Calculated properties

In2Ga2Te5Se in Cm by r²SCAN+D3(BJ) → formation energy from the elements -0.41 eV atom⁻¹
Pb4Se2STe in Cm, uniaxial strain ε = +2% along [001] by optB88-vdW → ΔE vs. the undeformed cell 0.997 meV per atom, applied uniaxial stress (σ > 0 for tension) 0.491 GPa
SnPb3S3Se in R3m by HSE06 → calculated lowest direct band-gap energy E_dir 0.549 eV, harmonic mean of the directional hole effective masses 0.123 m_0
TiGeSi in F222 by HSE06 (remark: doubtful: it includes the strain energy of another functional's geometry) → formation energy from the elements -0.49 eV atom⁻¹
NiAu8 in I4/mmm by PET-OMat-S (machine-learned potential) → lowest Γ-point phonon frequency excluding acoustic modes (imaginary reported as negative) 50.58 cm⁻¹
GaAlB2P4 in Amm2 by Hartree-Fock+SOC → cell volume per atom 16.4 A^3/atom
InGa3Bi4S4 in P1 by rVV10 → highest phonon frequency at q = 0 for the cell used in the calculation 273.7 cm⁻¹, mixing enthalpy with respect to C2/m InBiS and C2/m GaBiS 1.322 meV per atom
CaB2ZrO6 in R-3c by HSE06 → cell volume per atom 11.5 A^3/atom
Ca2MgNP in P4/mmm by HSE06 → calculated energy gap 0.33 eV
CsMgAgSe2 in Cmme, using the CsMgAgS2 cell parameters by PBEsol → mean high-frequency relative permittivity 5.681, static refractive index n(0) averaged over directions 2.384
MgCd2ZnS4 in Pm by r²SCAN+D4 (remark: without LO-TO splitting) → ω_max(Γ) 344 cm⁻¹
AlB2N3 in Imm2, uniaxial strain ε = -1.5% along [010] by HSEsol → calculated energy gap 4.32 eV
B2PN in I-42d by r2SCAN (remark: without LO-TO splitting) → ω_max(Γ) 930 cm⁻¹
Hf5Pt3 in P-4m2, uniaxially strained by +3% along [001], zero transverse strain by r2SCAN (remark: without LO-TO splitting) → ω_max(Γ) 229 cm⁻¹
BaMg2Cu2 in I4/mmm by HSE06 → lowest Γ-point phonon frequency excluding acoustic modes (imaginary reported as negative) 87.53 cm⁻¹
RbK2NaCl4 in P2/m by PBEsol → electron band mass 0.43 m_0
Cs2Na2ZrS3Se in P1 by r2SCAN → cell volume per atom 37.8 A^3/atom
SnHfV2S8 in P2/m by HSE03 → calculated energy gap 0.00 eV
V4ZnGeC2 in P-6m2 by PET-OMAD-S (machine-learned potential) → elastic stiffness constant C44 115.0 GPa, polycrystalline Poisson's ratio ν (Hill average) 0.259, longitudinal sound speed in the polycrystalline material 6.679 km/s, aggregate shear-wave velocity VS 3.811 km/s, θD from elastic constants 558.0 K
InAl3AsBi3 in Amm2 by PET-MAD-S 1.6 (machine-learned potential) → K0 47 GPa
Ta3WCo2 in Fmm2, (001) plane strained biaxially by +1.5% by MACE-MPA-0 (machine-learned potential) → ΔE vs. the undeformed cell 6.508 meV per atom, average in-plane stress (σxx + σyy)/2 (tensile > 0) 4.612 GPa
Ti4Pt4Sn3Si in P-43m by LDA → mixing enthalpy with respect to F-43m TiPtSn and F-43m TiPtSi 11.04 meV per atom, harmonic mean of the directional hole effective masses 0.759 m_0
NbZrTa2Si2 in Fmm2, using the HfZrTa2Si2 cell parameters by LDA → density of states within about 0.2 eV of the Fermi energy 0.634 states/eV per atom
BaPdO3 in P63mc by PBEsol → cell volume per atom 14.8 A^3/atom